| compound | symmetry | functional | unscreened plasma energy of free electrons [eV] | least unscreened plasma energy over polarisations [eV] | lowest plasmon [eV] | plasmonic quality −ε1/ε2 at 633 nm | sunlight absorbed by an opaque piece [%] | daylight through a 10 nm film [%] |
|---|---|---|---|---|---|---|---|---|
| SrPt3Ge | Cmcm | DFT-r2SCAN | 2.78 | 2.47 | 12.67 | 0.08 | 43 | 25 |